V4GeTe8 in F-43m; r2SCAN (remark: doubtful); ΔEf -0.45 eV per atom
SnGeSi2O8 in #71; LDA; ΔEf -2.46 eV per atom
Ba2AuCuP2 in P-6m2; HSE06; ΔEf -0.92 eV per atom
Cu2CaP in #119; rev-vdW-DF2; ΔEf -0.46 eV per atom
CdNa2Cl2Br2 in #139; SOGGA; ΔEf -1.30 eV per atom
Ga2In3AsSb4 in #160; SOGGA; ΔEf -0.05 eV per atom
AgSrO2 in #12; LDA; ΔEf -1.78 eV per atom
MgGeBi2 in #122; LDA (remark: doubtful: it includes the strain energy of another functional's geometry); ΔEf 0.09 eV per atom
Pd2Mo in #71; PBEsol; ΔEf -0.14 eV per atom
CuSi2 in P4/mmm; WC; ΔEf 0.18 eV per atom
Al2CaSb2 in #166; vdW-DF3-opt2 (remark: doubtful: it includes the strain energy of another functional's geometry); ΔEf -0.46 eV per atom
NbHfS2Te2 in #156; HSE06 (remark: doubtful: it includes the strain energy of another functional's geometry); ΔEf -1.03 eV per atom
Mn4Pd3Cu in P4/mmm; r2SCAN (remark: not the ground state); ΔEf -0.37 eV per atom
Ge3S2Se in #123; r2SCAN; ΔEf -0.14 eV per atom
PdCsCl3 in #12; LDA; ΔEf -1.27 eV per atom
Mg4AuGa in I422; AM05; ΔEf -0.27 eV per atom
SnTi2PbO6 in #160; PBEsol; ΔEf -2.36 eV per atom
CuTi4 in #139; SevenNet-l3i5 (machine-learned potential); ΔEf -0.06 eV per atom
In3V2NiSe6 in P-62m; PBEsol; ΔEf -0.38 eV per atom
Co3Fe2Si in #164; PBEsol; ΔEf -0.27 eV per atom
In2SSe2 in #44; LDA; ΔEf -0.51 eV per atom
TaBaO3 in #221; r2SCAN+rVV10; ΔEf -3.22 eV per atom
Sn2C9Si in #156; r2SCAN; ΔEf 1.05 eV per atom
GaPd2Ta in #123; r2SCAN; ΔEf -0.43 eV per atom